First-principles data

PET-MAD-S 1.6 (machine-learned potential) predicts that SnHgSeTe (space group P4/mmm) has a lowest optical phonon at the zone centre (negative if imaginary) of -75.42 cm⁻¹.